Calculated properties

We ran HSE on the point defect As_Se in Ag3PSe4 in No. 31 (site 4b, x/a = 0.23, y/b = 0.64, z/c = 0.5) and found that its acceptor ionization energy (-/0) is 0.81 eV and its (-/0) charge transition level below the CBM is 0.59 eV.

We ran HSE on the In_Ga–Te_As center in cubic GaAs (remark: shallow levels aren't counted) and found that its equilibrium charge state over the whole gap is 1 e.

When the point defect v_V× in ziesite (V2Cu2O7) (V-rich) is calculated with r²SCAN, the E_f is 11.51 eV.

We ran r²SCAN on the (101) face of Al2Pt2Sr in No. 139 (terminated by a half-occupied layer of Sr over Al) and found that its work function is 2.56 eV.

We ran r²SCAN+U on a random substitutional alloy of BaNi0.5Co0.5O3 in No. 194 and found that its average magnitude of the local Co spin moment (atomic spheres) is 0.93 μB.

When the (100) face of RhNb in No. 10 (terminated by a half-occupied layer of Rh over RhNb) is calculated with r²SCAN, the half the trace of the surface stress tensor (tensile positive) is 2.4 N/m.

We ran HSE on a vanadium interstitial in t-VLaO4 and found that its (3+/4+) charge transition level above the VBM is 1.62 eV, its (3+/4+) charge transition level below the CBM is 2.97 eV, its (2+/3+) charge transition level above the VBM is 1.79 eV and its (2+/3+) charge transition level below the CBM is 2.80 eV.

When Mg on Al's site in CuAlSeS in I212121 (in the growth that favours it most) is calculated with r²SCAN with HSE06 band edges, the formation energy ΔEf with the Fermi level at the center of the bandgap is 0.02 eV.

We ran r²SCAN+rVV10 with HSE06 band edges on the point defect P_In in In2Ba3P4 in No. 15 (at the allowed chemical potentials that minimize its formation energy) and found that its defect formation energy at the valence band maximum (q = +2) is 0.01 eV, its defect formation energy at the valence band maximum (q = +1) is 0.68 eV, its defect formation energy at the valence band maximum (q = 0) is 1.08 eV, its defect formation energy at the valence band maximum (q = -1) is 2.63 eV and its defect formation energy at the valence band maximum (q = -2) is 3.83 eV.

When N on O's site in Ba2PtZrO6 in Fm-3m (in the growth that favours it most) is calculated with r²SCAN with HSE06 band edges, the formation energy ΔEf with the Fermi level at the center of the bandgap is 3.90 eV.

We ran r²SCAN+rVV10 with HSE06 band edges on Cr on As's site in Ag3AsSe4 in Pmn21 and found that its no. of unpaired electrons for defect charge +1 is 0.00, its no. of unpaired electrons for defect charge 0 is 1 and its no. of unpaired electrons for defect charge -1 is 2.

We ran r²SCAN+rVV10 with HSE06 band edges on the point defect Re_W in W3Se4S2 in No. 187 (Wyckoff position 2h (1/3, 2/3, 0.32), at the chemical potential limit that most favours the defect) (remark: The perfect crystal gains by a distortion that a defect or a carrier set off in another calculation, so it is probably unstable at 0 K, and these numbers are for the undistorted form) and found that its defect formation energy at the valence band maximum (q = +1) is -0.19 eV and its defect formation energy at the valence band maximum (q = 0) is 0.82 eV.

We ran HSE on the point defect V_Si in ordered BeSiAs1.5P0.5 in No. 5 (remark: further charges may be stable) and found that its (+/2+) charge transition level above the VBM is 0.11 eV, its (+/2+) charge transition level below the CBM is 1.49 eV, its (0/+) charge transition level above the VBM is 0.61 eV, its donor ionization energy (0/+) is 0.99 eV, its (2-/0) charge transition level above the VBM is 1.54 eV and its (2-/0) charge transition level below the CBM is 0.06 eV.

We ran r²SCAN with HSE06 band edges on the point defect As_Ti in TiAs2O7 in No. 15 (remark: further charges may be stable) and found that its zero-phonon line for hole capture in charge state -1 is 3.18 eV, its relaxation energy for hole capture in charge state -1 is 0.94 eV, its average phonon energy ⟨ħω⟩ for hole trapping at a defect of charge -1 is 79 meV, its HR factor S, lower limit (h⁺ capture, charge state -1) is 12.0, its classical hole capture barrier (q = -1) is 1.33 eV and its emission peak energy for radiative hole capture in charge state -1 is 2.24 eV.

When Fe on Li's site in CsLiHgTe2 in I-4m2 is calculated with r²SCAN+rVV10 with HSE06 band edges (remark: further charges may be stable), the no. of unpaired electrons for defect charge +2 is 5, the no. of unpaired electrons for defect charge +1 is 4 and the no. of unpaired electrons for defect charge 0 is 3.

When the (21-34) face of MoLa3O6 in No. 148 (terminated by LaO over LaO and O, from the bulk band edges) is calculated with HSE, the CBM depth below vacuum is 0.18 eV.